First-principles data

orthorhombic MnFePtNi₉ (space group Amm2, no. 38) | GGA-PBEsol | unit-cell parameter a 3.525 Å | b lattice parameter 5.008 Å | c-axis lattice parameter 15.03 Å | density ρ 10.44 g/cm³ | average nearest-neighbour interatomic distance 2.457 Å | min. Ni–1NN distance 2.437 Å
Ge2SiN4 (space group P21/m), -1.5% biaxial strain in the (001) plane | GGA-PBEsol | unit-cell parameter a 7.760 Å | b lattice parameter 2.976 Å | c-axis lattice parameter 7.949 Å | density ρ 4.739 g/cm³ | average nearest-neighbour interatomic distance 1.768 Å | min. N–1NN distance 1.729 Å